First-principles data

* Ba3Sc2O6 (I4/mmm): r2SCAN+rVV10 atomic volume 16.6 Å^3/atom
* Sn5InNiY2 (No. 38), (113) face, no spin: r2SCAN surface energy γ 0.82 J m-2
* ScNbSb (I4/mmm): r2SCAN net spin moment 0.00 Bohr magnetons per atom
* defect chalcopyrite cadmium indium telluride, neutral tellurium-site vacancy (V_{Te}): r2SCAN+rVV10 vacancy-induced change in total magnetic moment 0.00 μ_B
* Pt2CsTe3 (No. 166): r2SCAN+rVV10 shear modulus G 15 GPa, elastic modulus 38 GPa
* Al2Co2Fe (No. 139): r2SCAN formation enthalpy -0.32 eV/atom
* CaNi5Si3 (Pnma): PBEsol formation enthalpy -0.66 eV/atom
* ScIn3S6 (R3): HSE06 computed E_g^dir 2.51 eV
* Zn2BaO3 (No. 71), (011) face: r2SCAN (remark: about 1.4 eV more on a face of like energy) semi-local DFT electron affinity (EA) 1.03 eV, ionisation potential from a semi-local functional 3.09 eV
* Li2SiF6 (P321): G0W0@r2SCAN computed G0W0 band gap 14.45 eV
* Sc3Ge2 (P4/mbm), (001) surface: r2SCAN (remark: on the Sc side of (001), with the saddle 0.49 eV below the gas) dissociative adsorption barrier of gas-phase NH3 (r2SCAN) 0.00 eV
* AsN9 (P21/c), (10-1) surface: r2SCAN+rVV10 surface energy γ 0.19 J m-2
* Tl3Rh2Gd3 (No. 189): r2SCAN atomic volume 23.6 Å^3/atom
* Sr7Al16SnSi16O64 (P-3): r2SCAN atomic volume 13.7 Å^3/atom
* VCu3Te2Se2 (No. 35): r2SCAN+rVV10 calculated density 5.89 g/cm3, E_compound − E_competing phases 2 meV atom⁻¹, cohesion energy 3.88 eV/atom
* V4FeNiO12 (No. 5): r2SCAN shear modulus G 34 GPa, elastic modulus 89 GPa
* AuSi (No. 74), (112) face: r2SCAN (remark: perhaps lowered by a distortion) surface energy γ 0.28 J m-2
* scheelite-type hafnium germanate: r2SCAN+rVV10 computed E_g 4.94 eV
* Al3Fe8 (No. 166), (10-11) face: r2SCAN WF 4.06 eV
* Zn3Au2Ba (No. 12): r2SCAN calculated density 9.25 g/cm3, E_compound − E_competing phases 48 meV atom⁻¹, cohesion energy 2.66 eV/atom, electronic density of states at the Fermi level N(E_F) 0.33 per eV per atom
* Ta4Co2Se13 (No. 12), (40-1) face, no spin: r2SCAN+rVV10 surface energy γ 0.27 J m-2
* MgAg7K24F48 (No. 2): r2SCAN atomic volume 16.4 Å^3/atom
* FeMn3Ge2 (No. 8), (010) face: r2SCAN surface energy γ 1.22 J m-2
* TaHf3O (No. 221): r2SCAN K_0 169 GPa
* Sn18RuZr30Si5 (No. 166): r2SCAN computed E_g 0.00 eV
* ordered Mg0.5Hg0.5S (No. 122): r2SCAN electronic contribution to the dielectric constant from r2SCAN 5.49
* ZrSi2-type hafnium digermanide: r2SCAN K_0 122 GPa
* In4La (No. 65): r2SCAN+rVV10 weighted surface energy of the Wulff shape 0.83 J m-2, area fraction of the dominant facet family in the Wulff shape 27 %, flatness of the equilibrium crystal habit 1.054, equilibrium crystal shape (ECS) elongation 1.02, sphericity Ψ of the equilibrium particle shape 0.96, formation energy E_f of 5 nm NPs -0.298 eV/atom
* V4MgO10 (No. 2), (01-1) face: r2SCAN+U E_ads (H2O, metal/metalloid ion site) -1.16 eV, E_ads (NH3, metal/metalloid ion site) -1.34 eV, adsorption energy difference (H2O minus NH3) at a metal or metalloid cation site 0.18 eV
* AlMg2Tm3 (No. 123), (001) face: r2SCAN surface energy γ 1.06 J m-2
* Zr7GaN8 (No. 225), neutral nitrogen-site vacancy (V_{N}), N-rich: r2SCAN defect formation enthalpy ΔH_f 2.44 eV
* Mg8Ge8As12P3N (No. 5), start: r²SCAN: GW (G0W0@r2SCAN) computed E_g 1.70 eV